DFT-LDA predicts that schafarzikite-type NiSb2O4 (remark: not the ground state) has a theoretical band gap of 0.16 eV.

GGA-PBE predicts that CoNiSi2 (space group Pmn21) (-2% biaxial strain in the (100) plane) has a density of states within about 0.2 eV of the Fermi level of 0.316 states/eV per atom, an energy relative to the unstrained cell of 3.359 meV/atom and a mean in-plane stress, positive in tension of -1.986 GPa.

MACE-MPA-0 (machine-learned potential) gives CuZn5O6 (space group P31m) (remark: without LO-TO splitting) a top optical phonon of 493 cm-1.

GGA-PBE predicts that Cu2AlGaO4 (space group P-3m1) has a volume of 10.9 Å³/atom.

DFT-LDA predicts that Pt3Se2Te4 (space group Cm) has a density of states within about 0.2 eV of the Fermi level of 0.357 states/eV per atom.

GGA-PBEsol predicts that CuRuIrNi (space group F-43m) has a volume of 12.6 Å³/atom.

rVV10 predicts that protactinium oxytribromide (PaOBr3) (space group C2/m) (+3.6% shear strain between [100] and [010]) (remark: without LO-TO splitting) has a top optical phonon of 554 cm-1.

r²SCAN predicts that CsK2Fe2O4 (space group Cmcm) has a largest spin moment on one atom of 3.620 μB.

PET-MAD-S 1.6 (machine-learned potential) predicts that CsHgBr3 (space group Pm-3m) (-3% uniaxial strain along [111]) has an energy relative to the unstrained cell of 3.011 meV/atom and a uniaxial stress, positive in tension of -0.908 GPa.

GGA-PBEsol gives Nb2CN (space group P4/nmm) (+3% uniaxial strain along [001]) a density of states within about 0.2 eV of the Fermi level of 0.456 states/eV per atom.

PET-MAD-S 1.6 (machine-learned potential) gives Zn2PH (space group P-6m2) (at 2 GPa) a volume of 15.6 Å³/atom.

GGA-PBE predicts that CoCu (space group C2/m) (R-3m order) has a net moment of 0.80 μB/atom.

PET-MAD-S 1.6 (machine-learned potential) predicts that NaNbS2 (space group P63/mmc) (-2.4% biaxial strain in the (10-10) plane) has an energy relative to the unstrained cell of 10.63 meV/atom and a mean in-plane stress, positive in tension of -4.134 GPa.

GGA-PBE gives TiNiGe (space group P4/nmm) a density of states within about 0.2 eV of the Fermi level of 0.497 states/eV per atom.

GGA-PBE predicts that beta-Mn2V2O7 (space group C2/m) (+2.4% uniaxial strain along [010], other dimensions held) has a net moment of 0.91 μB/atom.

GGA-PBE predicts that ZrNb5N6 (space group R32) (at 6 GPa) has a volume of 10.9 Å³/atom.

LAK predicts that Co3NiCu3Hg (space group P-6m2) (on the lattice of Co3NiCu3Zn) has a theoretical band gap of 0.00 eV.

GGA-PBEsol predicts that Hf3Nb2C5 (space group R-3m) (at 5 GPa) has a theoretical band gap of 0.00 eV.

GGA-PBEsol gives HfZrNb2O8 (space group Amm2) (-2% biaxial strain in the (001) plane) (remark: doubtful: the average over energy may be far from the value at the Fermi level itself, and can even change the other way) a density of states within about 0.4 eV of the Fermi level of 0.575 states/eV per atom.

PET-OMat-S (machine-learned potential) predicts that Au2NiIn (space group Pmmm) has a lowest optical phonon at the zone centre (negative if imaginary) of 51.40 cm⁻¹.

GFN1-xTB (tight binding) gives InGa2ScN4 (space group P-42m) a volume of 11.9 Å³/atom.

PBE+U predicts that Gd3Y2Zn2 (space group P63/mmc) has a net moment of 3.37 μB/atom.

PET-MAD-S 1.6+D3(BJ) (machine-learned potential) gives Na4I3Cl (space group Pm-3m) a shear modulus (Hill average) of 13.29 GPa, a Young's modulus (Hill average) of 32.90 GPa, an elastic constant C11 of 45.56 GPa, an elastic constant C12 of 8.58 GPa, an elastic constant C44 of 10.63 GPa and a Poisson's ratio (Hill average) of 0.238.

vdW-DF predicts that Zr3Ti5Si8 (space group Pmm2) (at 2 GPa) has a density of states within about 0.4 eV of the Fermi level of 0.592 states/eV per atom.